First-principles data

DD-r²SCAN predicts that the complex formed by barium on the hafnium site and an oxygen vacancy defect (Ba_{Hf}–v_{O}) in m-HfO2 (on the O site with 3 Hf neighbours at a mean 2.08 Å, net spin 0 μB at charge -2 and 1 μB at charge -3) (remark: a lower electronic state was found; the host also self-traps holes; such values missed their lab check) has a vertical PL energy, valence band hole captured by the defect at q = -3 of 5.22 eV.